Simulation summary

When SrNb2O6 (C2/m) is calculated with PET-MAD-S 1.6 (machine-learned potential), the lowest zone-center optical phonon frequency (negative if imaginary) is 109.8 cm^-1, the isotropic average of the lattice thermal conductivity tensor at 300 K is 7.065 W/(m·K) and the average lattice thermal conductivity of the isotopically pure crystal at 300 K is 7.073 W/(m·K).

We ran MACE-MPA-0 (machine-learned potential) on FeRhCoSi (F-43m) (+2% uniaxial strain along [001]) and found that its lowest zone-center optical phonon frequency (negative if imaginary) is 166.3 cm^-1.

When Ga₂Au₂CaSr (P-3m1) (uniaxially strained by -0.75% along [1-100]) is calculated with HSE06 hybrid DFT, the lowest zone-center optical phonon frequency (negative if imaginary) is 57.83 cm^-1.

When Mg2AuAg (P4/mmm) is calculated with DFT (PBEsol), the lowest zone-center optical phonon frequency (negative if imaginary) is 50.83 cm^-1, the phonon resistivity ρph perpendicular to c at T = 300 K is 4.991 μΩ-cm, the phonon-limited electrical resistivity ρc at 300 K is 5.066 μΩ-cm, the λ is 0.289 and the electron mean free path λ (300 K) is 19.99 nm.